Computed values

Pt2GaB2 (space group Cmmm) was studied in DFT-r2SCAN, where its density equals 12.62 g/cm³, its energy above competing phases equals 320 meV/atom, its cohesive energy equals 5.37 eV/atom and its states at Fermi level equals 0.28 per eV per atom.
Sn3NbTe5 (space group P1) was studied in r2SCAN+rVV10, where its density equals 6.44 g/cm³, its energy above competing phases equals 33 meV/atom, its cohesive energy equals 3.64 eV/atom and its states at Fermi level equals 0.36 per eV per atom.
La2VTe5 (space group P1) was studied in r2SCAN+rVV10, where its density equals 6.71 g/cm³, its energy above competing phases equals 31 meV/atom, its cohesive energy equals 4.60 eV/atom and its states at Fermi level equals 0.23 per eV per atom.
Within r2SCAN+rVV10, ScGe3As5 (space group P2_1/m) is found to have a density of 4.83 g/cm³, an energy above competing phases of 169 meV/atom, a cohesive energy of 3.76 eV/atom and a states at Fermi level of 0.12 per eV per atom.
NiW2O7 (space group C2/m) was studied in r2SCAN+U+rVV10, where its density equals 6.03 g/cm³ and its energy above competing phases equals 284 meV/atom.
Within DFT-r2SCAN, YZn4Ge2 (space group R-3m) is found to have a density of 6.70 g/cm³, an energy above competing phases of 179 meV/atom, a cohesive energy of 2.72 eV/atom and a states at Fermi level of 0.27 per eV per atom.
Within DFT-r2SCAN, Ti2NbAl2 (space group C2/m) is found to have a density of 4.89 g/cm³, an energy above competing phases of 37 meV/atom, a cohesive energy of 4.96 eV/atom and a states at Fermi level of 0.52 per eV per atom.
Within r2SCAN+rVV10, AgSiTe2 (space group P21/c) (no spin) is found to have a density of 5.49 g/cm³ and a cohesive energy of 3.33 eV/atom.
YPt7Al4 (space group I4/mmm) was studied in DFT-r2SCAN, where its density equals 14.09 g/cm³, its energy above competing phases equals 49 meV/atom, its cohesive energy equals 5.94 eV/atom and its states at Fermi level equals 0.32 per eV per atom.
Within DFT-r2SCAN, La2Fe3O7 (space group P2_1) is found to have a density of 5.49 g/cm³, an energy above competing phases of 84 meV/atom and a cohesive energy of 5.96 eV/atom.
HfNb2O7 (space group Cm) was studied in r2SCAN+rVV10, where its density equals 5.64 g/cm³, its energy above competing phases equals 60 meV/atom and its cohesive energy equals 7.17 eV/atom.
Within r2SCAN+U, Li2CrVO4 (space group I-4m2) is found to have a density of 4.35 g/cm³.